First-principles data

Calculations on Zn4SiGe3O12 (R3) with SCAN+rVV10 (remark: doubtful: it includes the strain energy of another functional's geometry) yield an excess enthalpy over a mechanical mixture of R3c ZnGeO3 and R3c ZnSiO3 of 5.995 meV/atom.